With r2SCAN+SOC, we obtain for P at the Te position in Pt2Bi3Te (P-3, no. 147) (1 out of 6) (remark: doubtful) an average DOS within approximately ±0.4 eV of the Fermi level of 0.466 states/eV per atom.